Simulation summary

reaction AlH(NH₂)₂(g) + e⁻ → Al(NH₂)₂⁺(g) + H(g) + 2e⁻
functional: PBE0-D3(BJ)//ωB97X-D3(BJ)
remark: not checked against measurements
Eth (thermochemical, 0 K): 10.23 eV

loss of Br⁻ from SF₂Br on gas-phase electron attachment to leave neutral SF₂
functional: r²SCAN-D4//ωB97X-D3(BJ)
remark: not checked against measurements
Eth (thermochemical, 0 K): -2.26 eV